GdCaB8 [Cmmm, #65] | r²SCAN | magnetic moment 0.00 μB per atom
Ir5OsU2 [P4/mmm, #123] | r²SCAN | magnetic moment 0.00 μB per atom
B2 AlSc [Pm-3m, #221] | r²SCAN | magnetic moment 0.00 μB per atom
Nd3Pd3Bi4 [R3] | r²SCAN (remark: 4f moments left out) | magnetic moment 0.00 μB per atom
CoNi8In7 [Cm] | r²SCAN (remark: the magnetic order is undecided) | magnetic moment 0.12 μB per atom
Ga2BaAs2O7 [R32, #155] | r2SCAN+rVV10 | magnetic moment 0.00 μB per atom
ScDy3S4 [P4/mmm, #123] | r²SCAN (remark: 4f moments left out) | magnetic moment 0.00 μB per atom
VOBr2 [Imm2] | r2SCAN+U (remark: the magnetic order is undecided) | magnetic moment 0.25 μB per atom